DFT results

Q: What does r2SCAN+rVV10 give for CsIrHBr6 (P1)?
A: The hole mass 4° off the a-axis is 2.8 m₀, the hole effective mass mh* at 7° from the b* axis is 4.7 m₀ and the hole effective mass at 8° from the c axis is 7.9 m₀.

Q: What does r2SCAN+U+rVV10 shifted to the HSE06 gap give for the francium molybdenum bromide Fr2MoBr6 (Fm-3m, No. 225)?
A: The direct optical absorption coefficient α at λ = 589 nm is 4.8 per μm and the ideal solar conversion efficiency of a 0.5 micron thick PV cell without phonon-assisted absorption is 24.8 %.

Q: What does r2SCAN meta-GGA give for the lithium samarium germanide Li8Sm7Ge10 (Cmmm, No. 65)?
A: The L* (CIELAB colour) is 74, the a* (CIELAB colour) is -1, the b* (CIELAB color) is 1 and the metric chroma C*ab is 1.

Q: What does r2SCAN meta-GGA give for the Ac-Au-Al-Sn compound Ac2Au3Al4Sn (P-4m2, No. 115)?
A: The Au–Al nearest-neighbor distance is 2.54 Å, the Al–Sn nearest-neighbor distance is 2.75 Å and the Ac–Al nearest-neighbor distance is 3.45 Å.